DFT results

PBE+D3 run on BiSb7Te12 (space group R3m), +1% biaxial strain in the (0001) plane finished: calculated electronic band gap = 0.00 eV
GFN1-xTB (tight binding) run on tetragonal Ga4P2AsSb (space group P-42m) (remark: without LO-TO splitting) finished: highest phonon wavenumber at q = 0 (without LO–TO splitting) = 287 1/cm